Computed values

[HSE12+SOC] ZrPtPdIn(110) surface (F-43m), 6.9 Å film: calculated band gap = 0.00 eV
[LDA] Ba2LaRuO6 (P-1), neutral La-on-Ba antisite (La_Ba), 30-atom cell (remark: not the ground state): net spin moment of the cell = 8 μB, largest spin moment on one atom = 1.562 μB
[r²SCAN+rVV10] Fe5Pt3 (Cmmm), Ga substitutional on Pt (Ga_Pt) (next to 8 Fe and 4 Pt), 1 in 12: density of states within about 0.4 eV of the Fermi level = 0.608 states/eV per atom, spin polarisation near the Fermi level = -54.40 %, net spin moment of the cell = 63.99 μB, largest spin moment on one atom = 3.180 μB
[PBEsol+D3(BJ)] InGa7Se5S3 (P3m1), neutral Ga self-interstitial (Ga_i), 48-atom cell (remark: doubtful): calculated widest gap near the Fermi level = 0.844 eV
[TM] SiO2 (C2/m), Li substitutional on Si (Li_Si) (site 1 of 2), 1 in 12: net spin moment of the cell = 1 μB, largest spin moment on one atom = 0.342 μB
[HSE03] Ti2Pd2GaBi(110) surface (I-42d), 6.5 Å film (remark: doubtful: the run may have ended in a false, metastable or unconverged electronic or spin state): calculated band gap = 0.00 eV
[MS-B86bl] TaWAs2 (Amm2) (remark: doubtful: it includes the strain energy of another functional's geometry): energy of mixing from WAs and TaAs in the Cmcm structure = 9.569 meV/atom
[GAM] SrZn3Ga (I4mm), Sn substituting for Ga, 1 in 5: substitution energy = 0.07 eV
[PET-OMat-S (machine-learned potential)] LaPd8In2(010) surface (P-1), 12.3 Å film: surface energy = 1.10 J/m2
[PBEsol] K2S2O5 (P2_1/m), neutral O vacancy (V_O) (site 1 of 3), 36-atom cell, from the pure elements: formation energy = 2.79 eV
[rev-vdW-DF2] Ti11Sb5 (C2): density of states within about 0.4 eV of the Fermi level = 1.083 states/eV per atom
[r²SCAN+rVV10] CaCu3Ir4O12 (Im-3), Ag substitutional on Cu (Ag_Cu), 1 in 6 (remark: doubtful: it includes the strain energy of another functional's geometry): substitution energy = 1.46 eV